First-principles data

Ca2CoCuN2 (Pmmm) by r²SCAN (remark: without scattering by spins) -> r2SCAN-BTE κ_l ∥ a at 300 K 29.29 W/m·K, κ_L along b at 300 K (r2SCAN, phonon BTE) 19.79 W/m·K, c-axis lattice thermal conductivity at 300 K from the Boltzmann transport equation with r2SCAN 6.22 W/m·K, isotope-pure κ_ph at T = 300 K, averaged over directions (BTE, r2SCAN) 18.85 W/m·K, max. principal κ_L (300 K, BTE, r2SCAN) 29.29 W/m·K
Ga2OSc4 (I4/mmm) by r²SCAN (remark: without scattering by electrons; metallic, and in good metals electrons carry most of the heat; the lattice part leaves out scattering by electrons, so may be too high) -> r2SCAN-BTE κ_l ∥ a at 300 K 8.36 W/m·K, κ_L along b at 300 K (r2SCAN, phonon BTE) 8.36 W/m·K, c-axis lattice thermal conductivity at 300 K from the Boltzmann transport equation with r2SCAN 2.85 W/m·K, isotope-pure κ_ph at T = 300 K, averaged over directions (BTE, r2SCAN) 6.57 W/m·K, max. principal κ_L (300 K, BTE, r2SCAN) 8.36 W/m·K
Cu2SiTe3 (Cc) by r²SCAN -> r2SCAN-BTE κ_l ∥ a at 300 K 6.45 W/m·K, κ_L along b at 300 K (r2SCAN, phonon BTE) 6.12 W/m·K, c-axis lattice thermal conductivity at 300 K from the Boltzmann transport equation with r2SCAN 6.30 W/m·K, MFP below which phonons contribute 50% of κ_lat at 300 K (r²SCAN, BTE) 123.4 nm, isotope-pure κ_ph at T = 300 K, averaged over directions (BTE, r2SCAN) 6.35 W/m·K, proportion of the scattering of heat-conducting phonons due to four-phonon processes at 300 K with the r²SCAN meta-GGA 11.87 %
orthorhombic CaTiO3 (Pnma) by r²SCAN -> r2SCAN-BTE κ_l ∥ a at 300 K 3.46 W/m·K, κ_L along b at 300 K (r2SCAN, phonon BTE) 3.10 W/m·K, c-axis lattice thermal conductivity at 300 K from the Boltzmann transport equation with r2SCAN 3.09 W/m·K, MFP below which phonons contribute 50% of κ_lat at 300 K (r²SCAN, BTE) 1.6 nm, isotope-pure κ_ph at T = 300 K, averaged over directions (BTE, r2SCAN) 3.24 W/m·K, Γ_4ph/Γ_total of heat-carrying phonons at 300 K (r2SCAN, BTE) 19.3 % [expt.: thermal conductivity 0.0439 W/(cm K) (335.2 K), thermal conductivity 4.7 W/(m K) (298 K)]
As4Ga2SiZn (I-42m) by r²SCAN -> r2SCAN-BTE κ_l ∥ a at 300 K 25.02 W/m·K, κ_L along b at 300 K (r2SCAN, phonon BTE) 25.02 W/m·K, c-axis lattice thermal conductivity at 300 K from the Boltzmann transport equation with r2SCAN 24.38 W/m·K, MFP below which phonons contribute 50% of κ_lat at 300 K (r²SCAN, BTE) 258.2 nm, isotope-pure κ_ph at T = 300 K, averaged over directions (BTE, r2SCAN) 25.49 W/m·K, Γ_4ph/Γ_total of heat-carrying phonons at 300 K (r2SCAN, BTE) 9.1 %
Cu2GaTe3 (Cc) by r²SCAN (remark: without scattering by electrons; metallic, and in good metals electrons carry most of the heat; the lattice part leaves out scattering by electrons, so may be too high) -> r2SCAN-BTE κ_l ∥ a at 300 K 14.15 W/m·K, κ_L along b at 300 K (r2SCAN, phonon BTE) 13.46 W/m·K, c-axis lattice thermal conductivity at 300 K from the Boltzmann transport equation with r2SCAN 14.17 W/m·K, isotope-pure κ_ph at T = 300 K, averaged over directions (BTE, r2SCAN) 14.13 W/m·K, max. principal κ_L (300 K, BTE, r2SCAN) 14.48 W/m·K
kyawthuite (bismuth antimonate) (C2/c) by r²SCAN -> r2SCAN-BTE κ_l ∥ a at 300 K 8.41 W/m·K, κ_L along b at 300 K (r2SCAN, phonon BTE) 6.70 W/m·K, c-axis lattice thermal conductivity at 300 K from the Boltzmann transport equation with r2SCAN 9.43 W/m·K, MFP below which phonons contribute 50% of κ_lat at 300 K (r²SCAN, BTE) 31.6 nm, isotope-pure κ_ph at T = 300 K, averaged over directions (BTE, r2SCAN) 7.81 W/m·K, Γ_4ph/Γ_total of heat-carrying phonons at 300 K (r2SCAN, BTE) 9.8 %
N4Sr4Zr (P-1) by r2SCAN+rVV10 -> r2SCAN-BTE κ_l ∥ a at 300 K 2.75 W/m·K, κ_L along b at 300 K (r2SCAN, phonon BTE) 2.99 W/m·K, c-axis lattice thermal conductivity at 300 K from the Boltzmann transport equation with r2SCAN 2.86 W/m·K, MFP below which phonons contribute 50% of κ_lat at 300 K (r²SCAN, BTE) 30.2 nm, isotope-pure κ_ph at T = 300 K, averaged over directions (BTE, r2SCAN) 2.93 W/m·K, Γ_4ph/Γ_total of heat-carrying phonons at 300 K (r2SCAN, BTE) 9.3 %
rhombohedral bismuth telluride by r2SCAN+rVV10 -> r2SCAN-BTE κ_l ∥ a at 300 K 2.21 W/m·K, κ_L along b at 300 K (r2SCAN, phonon BTE) 2.21 W/m·K, c-axis lattice thermal conductivity at 300 K from the Boltzmann transport equation with r2SCAN 0.74 W/m·K, MFP below which phonons contribute 50% of κ_lat at 300 K (r²SCAN, BTE) 23.4 nm, isotope-pure κ_ph at T = 300 K, averaged over directions (BTE, r2SCAN) 1.73 W/m·K, Γ_4ph/Γ_total of heat-carrying phonons at 300 K (r2SCAN, BTE) 8.8 % [expt.: thermal conductivity 1.5 W/(m K) (rhombohedral, in the basal plane, approximate value), thermal conductivity 0.7 W/(m K) (rhombohedral, along c, approximate value)]
weberite-type La3NbO7 (Pnma) by r²SCAN -> r2SCAN-BTE κ_l ∥ a at 300 K 2.28 W/m·K, κ_L along b at 300 K (r2SCAN, phonon BTE) 1.71 W/m·K, c-axis lattice thermal conductivity at 300 K from the Boltzmann transport equation with r2SCAN 1.48 W/m·K, MFP below which phonons contribute 50% of κ_lat at 300 K (r²SCAN, BTE) 5.7 nm, isotope-pure κ_ph at T = 300 K, averaged over directions (BTE, r2SCAN) 1.83 W/m·K, Γ_4ph/Γ_total of heat-carrying phonons at 300 K (r2SCAN, BTE) 18.7 %
Sr6YSc(BO3)6 (R-3) by r²SCAN -> r2SCAN-BTE κ_l ∥ a at 300 K 1.50 W/m·K, κ_L along b at 300 K (r2SCAN, phonon BTE) 1.50 W/m·K, c-axis lattice thermal conductivity at 300 K from the Boltzmann transport equation with r2SCAN 1.77 W/m·K, MFP below which phonons contribute 50% of κ_lat at 300 K (r²SCAN, BTE) 13.0 nm, isotope-pure κ_ph at T = 300 K, averaged over directions (BTE, r2SCAN) 1.60 W/m·K, Γ_4ph/Γ_total of heat-carrying phonons at 300 K (r2SCAN, BTE) 15.5 %
breathing pyrochlore Cr4InLiS8 by r²SCAN (remark: without scattering by spins) -> r2SCAN-BTE κ_l ∥ a at 300 K 15.23 W/m·K, κ_L along b at 300 K (r2SCAN, phonon BTE) 15.23 W/m·K, c-axis lattice thermal conductivity at 300 K from the Boltzmann transport equation with r2SCAN 15.23 W/m·K, isotope-pure κ_ph at T = 300 K, averaged over directions (BTE, r2SCAN) 15.40 W/m·K, max. principal κ_L (300 K, BTE, r2SCAN) 15.23 W/m·K
AsCd2I (Pna21) by r2SCAN+rVV10 -> r2SCAN-BTE κ_l ∥ a at 300 K 0.39 W/m·K, κ_L along b at 300 K (r2SCAN, phonon BTE) 0.51 W/m·K, c-axis lattice thermal conductivity at 300 K from the Boltzmann transport equation with r2SCAN 0.50 W/m·K, MFP below which phonons contribute 50% of κ_lat at 300 K (r²SCAN, BTE) 10.9 nm, isotope-pure κ_ph at T = 300 K, averaged over directions (BTE, r2SCAN) 0.47 W/m·K, Γ_4ph/Γ_total of heat-carrying phonons at 300 K (r2SCAN, BTE) 35.0 %
Ti3WN6 (Cmc21) by r²SCAN -> r2SCAN-BTE κ_l ∥ a at 300 K 5.96 W/m·K, κ_L along b at 300 K (r2SCAN, phonon BTE) 2.74 W/m·K, c-axis lattice thermal conductivity at 300 K from the Boltzmann transport equation with r2SCAN 6.54 W/m·K, MFP below which phonons contribute 50% of κ_lat at 300 K (r²SCAN, BTE) 20.3 nm, isotope-pure κ_ph at T = 300 K, averaged over directions (BTE, r2SCAN) 5.11 W/m·K, Γ_4ph/Γ_total of heat-carrying phonons at 300 K (r2SCAN, BTE) 3.0 %
pyrite-type SnO2 (Pa-3) by r²SCAN -> r2SCAN-BTE κ_l ∥ a at 300 K 19.93 W/m·K, κ_L along b at 300 K (r2SCAN, phonon BTE) 19.93 W/m·K, c-axis lattice thermal conductivity at 300 K from the Boltzmann transport equation with r2SCAN 19.93 W/m·K, MFP below which phonons contribute 50% of κ_lat at 300 K (r²SCAN, BTE) 47.2 nm, isotope-pure κ_ph at T = 300 K, averaged over directions (BTE, r2SCAN) 20.61 W/m·K, Γ_4ph/Γ_total of heat-carrying phonons at 300 K (r2SCAN, BTE) 2.0 % [expt.: SnO2 (rutile, P42/mnm): thermal conductivity 55 W/(m K) (in the basal plane); SnO2 (tetragonal, P42/mnm): thermal conductivity 51.4 W/(m K) (single crystal, along c, 298 K, laser flash)]
AgCuGaInTe4 (I-4) by r2SCAN+rVV10 -> r2SCAN-BTE κ_l ∥ a at 300 K 3.59 W/m·K, κ_L along b at 300 K (r2SCAN, phonon BTE) 3.59 W/m·K, c-axis lattice thermal conductivity at 300 K from the Boltzmann transport equation with r2SCAN 3.34 W/m·K, MFP below which phonons contribute 50% of κ_lat at 300 K (r²SCAN, BTE) 123.1 nm, isotope-pure κ_ph at T = 300 K, averaged over directions (BTE, r2SCAN) 3.53 W/m·K, relative weight of four-phonon processes in the scattering of heat-conducting phonons at 300 K from r2SCAN with van der Waals interactions 21.5 %